Calculated properties

[HSE06] zircon (ZrSiO₄), complex of substitutional N on the O site and substitutional P on the Si site, energetically preferred configuration in each charge state (remark: not checked against measurements): Ω_rel for q = -2 with EF at the valence-band maximum = 8.7 Å³, charge-state -2 relaxation volume, Fermi level pinned to the conduction band edge = -0.1 Å³, strain derivative of the defect formation energy, dE_f/dε, for biaxial tension in the (001) plane, q = -2, EF at the VBM = -49 meV/%, strain derivative of the defect formation energy for uniaxial stress along [100] (tensile strain positive), charge state -2, EF at the VBM, minimum over defect orientations = -29 meV/%, strain coefficient of the formation energy (tension positive) for uniaxial loading along [100] with free lateral relaxation, most positive over orientations, charge -2, Fermi level at EV = -18 meV/%
[HSE06] α-Al₂O₃, complex of substitutional Hf on the Al site and a missing Al atom, charge +2, spin 2, about C1 symmetry, nucleus: Hf with 6 O at 1.93 to 2.22 Å, part of the defect, 4.4 Å from the atom with the most spin (remark: the ground state is unsure; the isotropic part lacks core polarization): isotropic hyperfine coupling constant of ¹⁷⁷Hf = -0.64 MHz, axial part (A∥ − A_iso)/2 of the ¹⁷⁷Hf hyperfine tensor = 0.07 MHz
[r2SCAN] InAs (F-43m, cubic), (111)[11-2] shear with a fixed superimposed hydrostatic pressure of 4 GPa, other stresses relaxed to their hydrostatic values, stress and strain in excess of the hydrostatic preload: d(In–As) of the most stretched bond at shear strain γ = 38.5% = 2.651 Å
[r2SCAN] NbN (Fm-3m, cubic), (100) biaxial tension, equal in-plane strains, zero out-of-plane normal stress (remark: in r2SCAN the structure is unstable, or nearly so, even before it's strained): initial biaxial modulus = 777 GPa
[PBE0-D3(BJ)/SMD//B3LYP-D4] Al–N bond cleavage in Al(OH)₂(H₂O)-NHAl(OH)₂(H₂O) (a cluster model of AlN) by HBr in aqueous solution, pathway with the new ligand coordinating to the metal first, 3 additional explicit waters, preformed etchant complex at 1 mol/L (remark: this method missed its lab check; includes the metal's uptake of water; the metal may hold too few waters; forms with a further bridge, which can be much lower, were left out): ΔG of the reactant complex vs. separated reactants (25 °C) = -37.5 kJ/mol, relative Gibbs energy of TS1 (Al-Br formation, 25 °C, separated reactants taken as zero) = -5.8 kJ/mol, Gibbs free energy change from the separated reactants to the bond-intact intermediate bearing a new non-water ligand on the metal center at 25 °C = -11.1 kJ/mol, ΔG_TS2 relative to the free reactants (Al-N breaking, T = 25 °C) = 38.2 kJ/mol, Gibbs free energy of the product complex relative to the separated reactants at 25 °C = -54.2 kJ/mol
[r2SCAN+rVV10] free-standing (-111) slab of monoclinic (P21/c) Hf₀.₅Zr₀.₅O₂ with 6 cation layers, Hf and Zr in alternate planes, bare, doped with 1 N for O and 1 F for O per 44 Å² cell, dopants in the middle layers (remark: not checked against measurements): nitrogen dissolution energy (HF + NH₃ in, H₂O out) = 1.709 eV per N, unsigned change in vacuum-level step relative to the undoped film = 0.15 eV
[r2SCAN] amorphous indium-gallium oxide (2:1 In:Ga), Ga atom (bonded to 4 O; 2.15 Å from the defect) at an O vacancy with one H 2.6 Å away (charge -1; as H on metal; the missing O was bonded to 2 In and 1 Ga; the metals nearest to the vacant site are In at 1.4 Å, In at 1.9 Å, Ga at 2.2 Å, In at 3.4 Å and In at 3.4 Å) (remark: not checked against measurements; a learned potential made the glass; metals trap two of the electrons, and in HSE06 such forms are almost never as stable as charge +1; without the cell's charged background, about 0.2 eV higher per unit of positive charge; with the core hole its sign may differ): initial-state Ga 1s core-level shift (CLS) from the mean Ga binding energy in the defect-free film = -0.03 eV, change in the atom's initial-state Ga 1s binding energy on introducing the defect = 0.32 eV
[rev-vdW-DF2] Si₃H₈* + I* → SiH₃SiH₂SiH₂* + HI* step on Si-terminated NbSi₂(10-12) bearing an I precoverage of 5.2 atoms per nm², 1.53 nm² surface supercell (remark: the barrier may be too high, as the path starts above the reactants' lowest state; the surface itself rearranges): dTS(Si-H), breaking bond = 1.75 Å, d(H–I) at the transition state for the incipient bond = 2.01 Å, magnitude of the imaginary vibrational wavenumber at the saddle point, slab kept rigid = 576 cm-1, net adsorbate charge at the transition state from Bader analysis = -0.30 e, ΔZPE‡ (forward) = -0.08 eV
[PBEsol on HSE06 geometries] 2H-AlN, complex of substitutional Hf on the Al site and substitutional Y on the Al site, charge -1, spin 1, about Cs symmetry, nucleus: Al with 4 N at 1.80 to 1.92 Å, 3.27 Å from the atom with the most spin, mean of 2 alike (remark: the isotropic part lacks core polarization): ²⁷Al isotropic hyperfine coupling constant = 18.7 MHz, ²⁷Al anisotropic hyperfine constant b (A∥ = a + 2b) = 0.79 MHz
[r2SCAN+rVV10//rev-vdW-DF2] Si2Cl6 adsorbed on Si-terminated tetragonal MoSi2(112) precovered with 3.0 (Cp) per nm², 1.65 nm² surface supercell (remark: the same calculation in rev-vdW-DF2 missed its lab check on clean surfaces; the search may have missed a lower arrangement of the layer; the clean surface's cell may differ in width): adsorption energy difference from the bare surface (positive if weaker) = -0.03 eV
[LC-ωPBE-D3(BJ)/SMD//B3LYP-D4] cleavage of the B–O bond in the borosilicate glass model cluster B(OH)₂-OSi(OH)₃ by aqueous H₃PO₄, no additional explicit waters, 1 M etchant, associative alternative to the lowest path found (remark: this method missed its lab check): Gibbs free energy barrier at 25 °C (largest rise from the reactants or any preceding minimum) = 50.0 kJ/mol
[r2SCAN on r2SCAN+rVV10 geometries] vitreous As₂Se₃, reaction Se-Se + H2O → Se-OH + H-Se of one molecule with one Se-Se bond, one bond chosen as typical (2.36 Å), attacked Se coordinated by 1 Se and 1 As, leaving Se by 1 Se and 1 As, angle to the bond 108° (remark: barely checked against measurements; a learned potential made the glass; probably about 0.2 eV too low, to judge by coupled cluster on molecules; the highest of 2 saddles): reaction barrier measured from the free molecule and the empty glass = 2.39 eV, barrier to reaction from the molecule's energetically most favourable state beside the bond = 2.60 eV
[r2SCAN+rVV10] anatase TiO₂(001) hydroxylated to 4.7 terminal OH groups/nm², O atom (bonded to C and Si; accepting an H bond from O) of intact adsorbed Si(nPr)(OMe)3, adsorbed at a surface density of 0.78 × 10¹⁴ per cm² (remark: the real surface's full reconstruction is left out): internuclear distance of the oxygen-carbon bond = 1.42 Å, internuclear distance of the oxygen-silicon bond = 1.66 Å, length of the hydrogen bond accepted from oxygen, measured between H and the acceptor = 2.06 Å, height z (z = 0 at the top heavy atom of the adsorbate-free surface) = 1.2 Å
[r2SCAN+rVV10] amorphous SiO₂ with 4.1 OH/nm², band of the Si-O stretch of OH bonded to Si (mixed with the bend of OH bonded to Si; motion of the slab's own bonds; the higher in wavenumber of 2 such; one mode per cell) at the reacting site before the step O-H* + SiMe3(NMe2) → O-SiMe2(NMe2)* + CH4, 1.5 nm² supercell (remark: not checked against measurements; one small patch, and a learned potential made the glass): infrared intensity I⊥ (per cell, field perpendicular to the surface plane) = 1.9 km/mol
[binary-encounter-Bethe (BEB) theory on G0W0 levels//ωB97X-D3(BJ)] gaseous Ge(OH)3, name: trihydroxogermanium (remark: not checked against measurements): total electron-impact ionization cross section Q_ion(10 eV) = 0.0639 Å², total electron-impact ionization cross section Q_ion(12 eV) = 0.212 Å², total electron-impact ionization cross section Q_ion(15 eV) = 1.02 Å², total electron-impact ionization cross section Q_ion(20 eV) = 2.84 Å², total electron-impact ionization cross section Q_ion(30 eV) = 5.65 Å², total electron-impact ionization cross section Q_ion(50 eV) = 8.28 Å²
[harmonic transition-state theory on optB88-vdW//rev-vdW-DF2] surface reaction SiH₂Cl₂(ads) → SiH₂Cl(ads) + Cl(ads) on Ni/Si-terminated NiSi(111) initially covered with CO at 8.6 per nm², 1.16 nm² surface supercell (remark: the same calculation in rev-vdW-DF2 missed its lab check on clean surfaces' barriers; the barrier may be too high, as the path starts above the reactants' lowest state; the layer rearranges into a higher form than its reference, and a lower one may exist): common logarithm of the reaction probability per surface collision from the gas phase at 300 °C, layer blocking not included = -28.6
[PBEsol on r2SCAN+rVV10 geometries] a shorted capacitor of wurtzite Al0.67Sc0.33N (0001) between W(110) electrodes, 8 cation planes thick, ordered alloy with zigzag chains of the rarer cation, bcc W strained to fit the film, abrupt single-domain model, with 2/3 N added for each outermost cation at its top interface, polarized toward the top interface (remark: the same calculation in HSE06 missed its lab check): electron barrier height for polarization directed away from the interface = 0.70 eV, electron barrier height for polarization directed toward the interface = 1.71 eV, hole SBH at the interface on the tail side of the polarization vector = 2.16 eV, hole SBH at the interface on the head side of the polarization vector = 1.16 eV
[HISS + transition-state theory with r2SCAN prefactors] an O vacancy in amorphous InGaZnO4 (cooled at 270 K/ps), 168-atom sample no. 8 (remark: a learned potential made the glass; not checked against measurements; corrected for the glass's own relaxation): log10 of the defect diffusion coefficient in cm²/s for charge state +2 at 100 °C = -17.9, log10 of the defect diffusion coefficient in cm²/s for charge state +2 at 200 °C = -14.5, log10 of the defect diffusion coefficient in cm²/s for charge state +2 at 300 °C = -12.2, log10 of the defect diffusion coefficient in cm²/s for charge state +2 at 400 °C = -10.7
[optB88-vdW//rev-vdW-DF2] decomposition of surface-bound OC(O)CFO to surface-bound CFC(O)O and oxygen adatom on Ir(100) (remark: not checked against measurements): ΔE of reaction with adsorbates at infinite separation = -0.36 eV
[r2SCAN] t-phase HfO₂ (space group P42/nmc) with 3.12 cation% Mg and 6.25 cation% Nb, fully relaxed Hf₂₉Nb₂MgO₆₄ supercell, one special quasi-random structure (remark: the same calculation in r2SCAN+rVV10 missed its lab check; the tetragonal cell is distorted, and is tetragonal only on average; the cell is held, and may deform if free; functionals disagree widely): εr^S (static, mean) = 32.7, smallest principal value of εr^S (static) = 17.4, intermediate principal static dielectric constant at constant strain = 38.9, largest eigenvalue of the static dielectric tensor at fixed strain = 41.9
[r2SCAN+rVV10] Ge(111), with one H on each top Ge atom, after replacing 7.2 H per nm² by F, removal of one surface atom as GeF4(g), 1.25 nm² cell (remark: not checked against measurements; an upper bound): ΔE_rem (minimum over sites found, any ligands supplied by the surface) = 4.15 eV
[HSE06] cubic ZnTe, substitutional Co on the Zn site, energetically preferred configuration in each charge state (remark: not checked against measurements): charge-state transition level (0/-) referenced to the VBM = 1.63 eV, pressure coefficient of ε(0/-1) − EV = -31 meV/GPa, linear pressure coefficient of E_CBM − ε(0/-1) = 140 meV/GPa
[HSE06] HfO₂:Ba,Ta (3.12 and 6.25 cat%, respectively) in the monoclinic P21/c phase, fully relaxed Hf₂₉Ta₂BaO₆₄ supercell, one special quasi-random structure: εr^S (static, mean) = 18.7, smallest principal value of εr^S (static) = 15.3, intermediate principal static dielectric constant at constant strain = 19.6, largest eigenvalue of the static dielectric tensor at fixed strain = 21.2
[RPBE//rev-vdW-DF2] reaction ScCp2Cl* → Sc(cyclo[CCHCHCHCH])CpCl* + H* on Al/Sc-terminated Al3Sc(111) precovered with 6.9 Cl per nm², 2.03 nm² surface supercell (remark: an adsorbed state may be short-lived): activation energy (Ea) relative to the adsorbed reactant state = 2.44 eV
[transition-state theory on r2SCAN+rVV10] isolated Pt adatom on H-terminated 4H-SiC(0001) (one H per topmost Si) (remark: this method missed its lab check on barriers; it has partly or wholly broken a bond of the surface): rate constant k_hop(25 °C) per path, easiest direction = 6.5e+07 s⁻¹, rate constant k_hop(100 °C) per path, easiest direction = 5.2e+08 s⁻¹, rate constant k_hop(250 °C) per path, easiest direction = 5.6e+09 s⁻¹, rate constant k_hop(400 °C) per path, easiest direction = 2.1e+10 s⁻¹
[PBEsol] In (I4/mmm), body-centred tetragonal structure, in shear on (011) along [11-1], other stresses relaxed (remark: in r2SCAN the structure is unstable, or nearly so, even before it's strained; so low a stress is rough, and there may be a later peak): shear stress based on instantaneous area at a shear strain γ of 1.4% = 0.05 GPa, shear stress based on instantaneous area at a shear strain γ of 3.5% = 0.06 GPa
[r2SCAN molecular dynamics] bromine-terminated silicon (100) in the 2×1 reconstruction (one Br at each end of every dimer), recoil ejection of SiBr from the surface, 1.18 nm² cell, 0 K, one simulation of a 17.36 eV kick along the outward normal to the whole SiBr unit, which is anchored by 3 Si-Si bonds and whose Si sits 2.10 Å below the top atom: atomic-sphere magnetic moment of the SiBr group at t = 9.39 fs = 0.00 μB, atomic-sphere magnetic moment of the SiBr group at t = 19.23 fs = 0.00 μB, atomic-sphere magnetic moment of the SiBr group at t = 29.38 fs = 0.00 μB, atomic-sphere magnetic moment of the SiBr group at t = 39.95 fs = 0.21 μB, atomic-sphere magnetic moment of the SiBr group at t = 52.88 fs = 0.12 μB, atomic-sphere magnetic moment of the SiBr group at t = 64.61 fs = 0.08 μB
[rev-vdW-DF2] a single Sn adatom on bare TiC(100) (remark: the same calculation in r2SCAN+rVV10 missed its lab check on metal adatoms): adatom adsorption energy E_ads (gas-phase atom as zero, negative if bound) = -2.897 eV
[HSE06] pair of substitutional Cl atoms on adjacent top and bottom S sites in freestanding monolayer 2H-WS₂ (remark: such sites, shapes and spins missed their lab check): net spin polarization N_↑ − N_↓ in the +2 charge state = 0.0 μB, net spin polarization N_↑ − N_↓ in the +1 charge state = 1 μB, net spin polarization N_↑ − N_↓ in the 0 charge state = 0.0 μB, net spin polarization N_↑ − N_↓ in the -1 charge state = 1 μB
[transition-state theory on rev-vdW-DF2//r2SCAN+rVV10] GaF3(01-12) at its fivefold site, ligand transfer F* + Al(C2H5)3 → C2H5* + AlF(C2H5)2, which hands C2H5 to a top Ga atom (originally bonded to 5 F), 2.01 nm² cell (remark: r2SCAN+rVV10 missed its lab check on barriers; a lower path may exist; the products lie above the transition state): log10 k (k in s⁻¹) at 150 °C, starting from the adsorbed state = 6.7, log10 k (k in s⁻¹) at 250 °C, starting from the adsorbed state = 7.8, log10 k (k in s⁻¹) at 350 °C, starting from the adsorbed state = 8.6
[PBE0-D3(BJ)/SMD//B3LYP-D4 with no outer waters and a literature proton hydration energy] formation of [Ge(C₂H₄NO₂)₂(OH)₃]⁻ from [Ge(C₂H₄NO₂)₂(OH)₂] and H₂O in aqueous solution with release of H⁺, ligand, in any protonation state: glycinate (remark: the same calculation in ωB97M-V/SMD missed its lab check; the method's mean absolute error on like measurements is 4.1 log units): acid dissociation constant (pKa) at 25 °C = 14.5
[binary-encounter-Bethe (BEB) theory on G0W0 levels//ωB97X-D3(BJ)] gaseous GaCl3(NHMe2), name: trichloro(dimethylamine)gallium (remark: not checked against measurements): total electron-impact ionization cross section Q_ion(12 eV) = 0.408 Å², total electron-impact ionization cross section Q_ion(15 eV) = 2.88 Å², total electron-impact ionization cross section Q_ion(20 eV) = 7.69 Å², total electron-impact ionization cross section Q_ion(30 eV) = 14.4 Å², total electron-impact ionization cross section Q_ion(50 eV) = 19.8 Å², total electron-impact ionization cross section Q_ion(70 eV) = 20.9 Å²